Compound  Space group  Case  Theory  Remark  Hole mass (harmonic mean over directions) [m_e]
monoclinic La1 Nb2 O8 Y1  P2  -  PBE  -  1.971
tetragonal As1 K4 Mg4 Sb3  I4mm  -  LDA  doubtful  0.525
monoclinic Mo1 Se1 Te3 W1  Pm  -  rev-vdW-DF2  -  1.518
monoclinic Ge2 Se1 Sn2 Te3  Pm  two-dimensional structure, 1 layer thick  rev-vdW-DF2  -  0.109